Formula	Space group	System	Functional	Remark	Result
Ti₅Sn₄	P6₃/mcm, hexagonal	-	optPBE-vdW	-	density of states within about 0.4 eV of the Fermi energy 0.805 states/eV per atom
TaNb3C2N2	P-6m2	neutral Nb vacancy (next to 3 C and 3 N), 32-atom cell	r²SCAN	-	density of states within about 0.4 eV of the Fermi energy 0.311 states/eV per atom
WMo₂SSe₅	Cm, monoclinic	isolated sheet, 2-layer stack	HSE06+D3	-	average nearest-neighbor distance 2.469 Å; thickness between the outermost atoms 9.960 Å; average interlayer spacing 6.585 Å
Mg₅AgZn₂	I4/mcm, tetragonal	substitutional Cd on the Zn site, doped with 12.5% cadmium	r²SCAN	-	average distance from the dopant site to its 9 nearest neighbors 2.851 Å; per-atom volume change ΔV/V0 1.324 %
ScRuGa₃	Pm-3m, cubic	-	PBEsol+DMFT	-	largest persistent d-electron local moment in the paramagnet 0.055 μ_B; instantaneous d-shell moment (maximum over sites) 1.456 μ_B
CeO (cerium monoxide)	Fm-3m, cubic	neutral O vacancy, 32-atom host supercell, Ce-rich regime	GGA-PBEsol	-	ΔEf 0.99 eV
Ca₄PBr₅	C2/m, monoclinic	substitutional Ge on the P site, on 1 of 4 sublattice sites	r²SCAN	-	substitution energy 2.81 eV
SnSb2Te4	R-3m	Pt substituting for Sn, 1 in 4	r²SCAN	doubtful: the moment doesn't fit the electron count, so bands are partly filled on this k-mesh	calculated energy gap between occupied and unoccupied states 0.000 eV